1. Xe (P63/mmc, #194), at 4 GPa: HSE06+BSE refractive index at 589 nm with excitons 1.883 [observed: Xe (solid, Fm-3m) at ambient pressure: refractive index 1.443 (at 546.1 nm, solid at the triple point)]
2. SrPbH2O2ClBr (P3m1), +1.6% uniaxial strain along [11-20]: HSE06+BSE refractive index at 589 nm with excitons 2.128
3. H2Zn2O3 (P-3m1, #164): G0W0+BSE refractive index at 589 nm with excitons 1.922
4. CsCl-type TlBr (Pm-3m, #221): G0W0+BSE refractive index at 589 nm with excitons 2.529 [observed: refractive index 2.4 (298 K)]
5. SrMg2Ta2O8 (R3m), on the lattice of SrMg2V2O8: HSE06+BSE refractive index at 589 nm with excitons 2.002
6. Yb6O6SeS2 (P-31m, #162): HSE06+BSE refractive index at 589 nm with excitons 2.276
7. MgSc2GeO6 (P-6m2, #187): HSE06+BSE refractive index at 589 nm with excitons 2.086
8. ordered Sr0.5Ca0.5F2 (P4/mmm, #123): HSE06+BSE refractive index at 589 nm with excitons 1.527